DFT results

| formula | space group | case | method | remark | result |
|---|---|---|---|---|---|
| reaction HCl + Ge(OH)3(SGeH3) → GeCl(OH)3 + SH(GeH3) in aqueous solution | - | purely implicit solvation in pure water, undissociated molecules at 1 M | ωB97M-V/C-PCM//B3LYP-D4 | checked against only a few measurements | ΔG at 25 °C -23.6 kJ/mol |
| diamond-cubic Ge | Fd-3m | interstitial Mn | HSE06 | an unsure finite-size correction; a lower state may be missing; spin-orbit coupling matters here, and is left out; less sure for a partly filled d or f shell; this method missed its lab check | charge-state transition level (2+/+) referenced to the VBM 0.47 eV; charge-state transition level (2+/+) under the CBM 0.29 eV |
| reaction Rh(acac)(CO)2(g) + 5/2 H2(g) → Rh(s) + 4 CO(g) + 3 CH4(g) | - | acac: acetylacetonate | ωB97M-V with measured sublimation enthalpies | this method missed its lab check | ΔH_298K for the reaction -0.63 eV |
| alpha-quartz silica | - | P–C complex (P_Si–C_Si), charge +1, atom: C with 3 O at 1.28 to 1.29 Å, part of the defect | HSE06 ΔSCF on r2SCAN geometries | such values missed their lab check | C 1s BE shift referenced to the carbon-on-silicon defect with charge 0 1.20 eV |
| Si(100)-(2×1) with the dangling bond of every dimer atom saturated by one H | - | intact adsorbed HfCl4, adsorbed at an areal density of 0.85/nm² | r2SCAN on r2SCAN+rVV10 geometries | - | vacuum level (VL) shift due to the adsorbate, referenced to the adsorbate-free surface 0.41 eV |
| adsorbate-free Cu(111) | - | Cl atom (in CH3Cl2Si; bonded to Si, and to Cu of the surface) of reacted SiMeCl3 (split into CH3Cl2Si (on Cu) and Cl (on Cu)), adsorbed at an areal density of 1.14/nm² | r2SCAN ΔSCF on r2SCAN+rVV10 geometries | not checked against measurements; other products may be lower | core-level Cl 2p3/2 binding-energy shift (relative to Cl bonded to Si in gaseous SiMeCl3, after adding the adsorbate-free surface's work function) -2.44 eV; initial-state part of the Cl 2p3/2 shift (relative to Cl bonded to Si in gaseous SiMeCl3, after adding the adsorbate-free surface's work function) 0.30 eV; final-state (screening) part of the Cl 2p3/2 shift (relative to Cl bonded to Si in gaseous SiMeCl3, after adding the adsorbate-free surface's work function) -2.74 eV |
| rock salt-type AlN:Zn,V (16.7% Zn, 8.33% V, relative to all cations) | - | fully relaxed Al36Zn8V4N48 supercell, one special quasi-random structure | r2SCAN+rVV10 | this method missed its lab check | ΔE vs. wurtzite (B4) 351.6 meV per formula unit |
| BH2I adsorbed on the Mo (321) facet | - | - | r2SCAN+rVV10//rev-vdW-DF2 | the same calculation in rev-vdW-DF2 missed its lab check on binding energies | harmonic free energy of adsorption at 10 Pa and 200 °C -2.38 eV; harmonic free energy of adsorption at 10 Pa and 300 °C -2.12 eV; harmonic free energy of adsorption at 10 Pa and 400 °C -1.86 eV |
| dissociative electron attachment to gas-phase FeI2(CO)4 yielding FeI(CO)4⁻ + I | - | - | PBE0-D3(BJ)//ωB97X-D3(BJ) | not checked against measurements; the double hybrid and the other functionals disagree | thermodynamic threshold (T = 0 K) -1.00 eV |
| pair of bare Ru(0001) and, as its reference, amorphous SiO2 with 4.1 OH/nm² | - | initial uptake of MoCl5 after the inhibitor trimethoxy(propyl)silane (100 Pa; a full layer wherever it stays), precursor gas at 10 Pa | transition-state theory on r2SCAN+rVV10 (no better than guessing on published processes) | this method missed its lab check on sticking probabilities; first steps on ideal surfaces, not a film's selectivity; one patch of a glass that a learned potential made; the slab has a lower form; this approach missed its lab check on selectivity; uptake on Ru(0001) may be too high; uptake on SiO2 may be too low | decadic logarithm of the uptake rate ratio r(Ru(0001))/r(SiO2) at 250 °C 1.0; decadic logarithm of the uptake rate ratio r(Ru(0001))/r(SiO2) at 400 °C 1.8; decadic logarithm of the uptake rate ratio r(Ru(0001))/r(SiO2) at 550 °C 2.2 |
| V_O defect in the interface region of a-ZrO2 on a-SiO2 | - | at a depth of 3.1 Å in amorphous SiO2 from interface 1, 2-fold coordinated by Si | r²SCAN | one site in one model; the same calculation in HSE06 missed its lab check | U_eff (q = +1) -0.81 eV |
| clean RuAl(110) | - | C atom (in C2CoNO3; bonded to O and Co) of reacted Co(CO)3(NO) (split into C2CoNO3 (on Al and Ru) and CO (on Ru)), adsorbed at an areal density of 1.00/nm² | PBEsol ΔSCF on r2SCAN+rVV10 geometries | its lab check passed, but had no case like this; other products may be lower | C 1s core-level binding energy relative to E_F (calibrated against one experimental peak) 285.80 eV |